Computed values

compound & system & theory & remark & result \\
\hline
Si(111), with one Br on each top Si atom & etch step (*Si)3SiBr + H2O(g) → (*Si)2SiBr(OH) + *SiH (H2O breaking the Si-Si back bond), 1.15 nm² cell & HSE06-D3(BJ)//r2SCAN+rVV10 with a ωB97M-V cluster correction & not checked against measurements & adsorption energy before reaction (negative if bound) -0.14 eV \\
α-cristobalite SiO$_{2}$(101) with 4.9 single Si-OH groups per nm² & reaction O-H* + Fe(acac)3 → O-Fe(acac)2* + Hacac (first ligand exchange), 1.63 nm² slab cell & ωB97M-V//r2SCAN+rVV10 & not checked against measurements & adsorption energy before reaction (negative if bound) -1.40 eV; reaction energy (from the separated reactants to the separated products) -0.49 eV; reaction energy (from the separated reactants to the separated products, at the best site found) -0.80 eV; reaction energy (from the separated reactants to the adsorbed products, before desorption) -1.28 eV; desorption energy of the gaseous product 0.79 eV \\
a-InZnO (In:Zn = 1:5) & Zn atom (bonded to 4 O; 2.39 Å from the defect) at two interstitial H from a split H2 (charge 0; as one H on metal and a hydroxyl; the metals nearest to either H are Zn at 1.6 Å, Zn at 2.4 Å, Zn at 2.5 Å, In at 2.6 Å and In at 2.7 Å) & LAK on r2SCAN geometries & such values missed their lab check; a learned potential made the glass; includes a lasting rearrangement of the glass & quadrupole coupling C_Q of ⁶⁷Zn 17.6 MHz \\
dimerized Ge(100) (2×1) fully covered by OH/H pairs, one per dimer, with the OH groups in line along one side of the row & surface Ge atom (bonded to O and 2 Ge, and to F of the adsorbate; 1.5 Å below the adsorbate-free surface's top heavy atom) beside reacted F2 (split into 2 × F (on Ge)), at a coverage of 0.78/nm² & r2SCAN ΔSCF on r2SCAN+rVV10 geometries & a 3p hole stands in for the 3d one; other products may be lower & core-level Ge 3d5/2 binding energy (from the vacuum level of the adsorbate-free surface, calibrated to one measured line) 35.03 eV; core-level Ge 3d5/2 binding-energy shift (relative to the substrate's own line) 1.18 eV; initial-state part of the Ge 3d5/2 shift (relative to the substrate's own line) 0.59 eV; final-state (screening) part of the Ge 3d5/2 shift (relative to the substrate's own line) 0.59 eV \\
aqueous cleavage of the Ga-O bond of Ga(OH)2(H2O)-OSn(OH)3 (a cluster model of an oxide of In, Ga, Zn or Sn, such as IGZO or ITO) by HF with H3O⁺ & pathway with the new ligand coordinating to the metal first, 3 additional explicit waters, preformed etchant complex at 1 mol/L & B3LYP-D4/C-PCM & this method missed its lab check; the metal has fewer neighbors than in many solids, so may react far more easily than its film; the metal may hold too few waters; ωB97M-V's barriers on metals are below measured ones; forms with a further bridge, which can be much lower, were left out & Gibbs energy rise at 25 °C (between the two points that set ωB97M-V's barrier) 48.4 kJ/mol \\
a-InZnO (In:Zn = 2:1) & O atom (neighbours In at 2.04 Å (which has 4 O), In at 2.10 Å (5 O), In at 2.34 Å (5 O), In at 2.47 Å (6 O); 2.39 Å from the defect) at an O vacancy (charge +2; the missing O was bonded to 3 In and 1 Zn; nearest metals In at 2.3 Å, In at 2.3 Å, In at 2.6 Å, Zn at 2.7 Å and In at 3.3 Å) & LAK ΔSCF on r2SCAN geometries & not checked against measurements; a learned potential made the glass; includes a lasting rearrangement of the glass; without the cell's charged background, about 0.2 eV higher per unit of positive charge & core-level O 1s binding-energy shift (relative to its element's mean in the defect-free film) 0.41 eV \\
the transition state of the gas-phase ligand exchange MoO2Br2 + SiCl(CH3)3 → MoO2BrCl + SiBr(CH3)3 & singlet path & ωB97X-D3(BJ) & - & Si-Br distance (forming bond) 2.67 Å; Si-Br Mayer bond order (forming bond) 0.46 \\
single Pd adatom at a close-packed step of fcc Co(100) & - & transition-state theory on RPBE & the same calculation in r2SCAN+rVV10 missed its lab check on barriers & rate per path of hopping on the terrace (25 °C) 5100 s⁻¹; rate per path of hopping on the terrace (100 °C) 280000 s⁻¹; rate per path of hopping on the terrace (250 °C) 2.7e+07 s⁻¹; rate per path of hopping on the terrace (400 °C) 3.3e+08 s⁻¹ \\